Calculated properties

InAl3P3As [Cm], (010) surface, 7.9 Å film by DFT-LDA → ionization potential 5.69 eV
InSbO3, Ge substituting for In in a sheet, 1 in 6 by r2SCAN meta-GGA → ionization potential 3.12 eV